* Zn2PI (P3m1): PBE0 computed direct band gap 2.276 eV